Within transition-state theory on optB88-vdW//r2SCAN+rVV10, RuO4 adsorbed on a full inhibitor layer of butylphosphonic acid (bound by BuPO3H2 + OH* → PC4H10O3* + H2O; 3.4 per nm²) on amorphous SiO₂ surface with an OH density of 4.1 nm⁻² (1.45 nm² cell, gas at 10 Pa) (remark: not checked against measurements; one patch of a glass that a learned potential made; the slab has a lower form; with estimated vibrations) is found to have a log₁₀ of the equilibrium fractional surface coverage of the undissociated molecule at 250 °C, reactions excluded of -6.2.
The reaction [C4H10O3P]H* + HfCl4 → [C4H10O3P]HfCl3* + HCl at a full inhibitor layer of butylphosphonic acid (bound by BuPO3H2 → PC4H10O3* + ½ H2; 5.7 per nm²), less one molecule per cell, on bare Ru(0001) (1.57 nm² cell, gas at 10 Pa) was studied in transition-state theory on optB88-vdW//r2SCAN+rVV10 (remark: not checked against measurements; from a constrained structure, not a true saddle; the reference layer relaxed to a lower form; the top may be a constrained point on the way into the layer; with estimated vibrations), where its base-10 logarithm of the per-site net rate in s⁻¹ at 150 °C, assuming no competing reactions equals -17.9, its base-10 logarithm of the per-site net rate in s⁻¹ at 250 °C, assuming no competing reactions equals -14.4 and its base-10 logarithm of the per-site net rate in s⁻¹ at 350 °C, assuming no competing reactions equals -12.0.
Within r2SCAN-D4//PBE0-D3(BJ), the gas-phase reaction Se(iBu)Cl → SeCl + iBu is found to have a BDE_298 of 240.1 kJ mol⁻¹.
Within optB88-vdW//r2SCAN+rVV10, the reaction [C4H10N]* + Hf(NMe2)4 → NMe2* + [C4H10N]Hf(NMe2)3 (Hf(NMe2)4 = tetrakis(dimethylamido)hafnium) at a full inhibitor layer of butylamine (bound by BuNH2 → C4H10N* + ½ H2; 6.1 per nm²) on bare tungsten(110) (1.48 nm² cell) (remark: not checked against measurements; an inhibitor lifts off the surface, over an unknown barrier; from a constrained structure, not a true saddle) is found to have an apparent activation energy relative to the separated reactants of 7.31 eV and a ΔE‡ (from the adsorbed state) of 8.09 eV.